crystal & symmetry & functional & theoretical smallest valence-to-conduction band gap at the same k-point [eV] & harmonic mean of the directional hole effective masses [m_0] \\
\hline
MgCa$_{4}$O$_{5}$ & I4/m, tetragonal & DFT-HSE06 & 5.954 & 0.867 \\